Simulation summary

Q: What does r2SCAN-D4//ωB97X-D3(BJ) give for the gas-phase dissociative ionization e⁻ + SiHClBr2 → SiClBr2⁺ + H + 2 e⁻ (remark: not checked against measurements)?
A: The thermochemical threshold at 0 K is 11.35 eV.

Q: What does rev-vdW-DF2 give for CH2CHCCH2O adsorbed on Ru(10-11)?
A: The q<sub>Bader</sub>(ads) is -1.00 e, the adsorption-induced work function change at a coverage of one adsorbate per 0.93 nm² is -0.72 eV and the highest-frequency harmonic mode of the adsorbate is 2992 1/cm.

Q: What does transition-state theory with Eckart tunneling on CCSD(T)//ωB97X-D3(BJ) give for the protonolysis reaction TaF<sub>5</sub> + HN(CH<sub>3</sub>)<sub>2</sub> → Ta(N(CH<sub>3</sub>)<sub>2</sub>)F<sub>4</sub> + HF in the gas phase (remark: the same calculation in ωB97M-V missed its lab check on rates; the pair may be trapped as a complex; its basis overbinds saddles with such heavy atoms, so the barrier is probably too low)?
A: The log10(k<sub>∞</sub>/cm³ molecule⁻¹ s⁻¹) at 100 °C is -18.2, the log10(k<sub>∞</sub>/cm³ molecule⁻¹ s⁻¹) at 200 °C is -17.2, the log10(k<sub>∞</sub>/cm³ molecule⁻¹ s⁻¹) at 300 °C is -16.5 and the log10(k<sub>∞</sub>/cm³ molecule⁻¹ s⁻¹) at 400 °C is -15.9.

Q: What does scalar-relativistic r2SCAN give for an isolated pair of neutral Kr and Nb atoms (lowest electronic state found, spin-unrestricted)?
A: The ⟨S**2⟩ at r = 1.3 Å is 0.75, the ⟨S**2⟩ at r = 1.4 Å is 3.76, the ⟨S**2⟩ at r = 1.5 Å is 3.77, the ⟨S**2⟩ at r = 1.6 Å is 8.76, the ⟨S**2⟩ at r = 1.8 Å is 8.76 and the ⟨S**2⟩ at r = 2 Å is 8.76.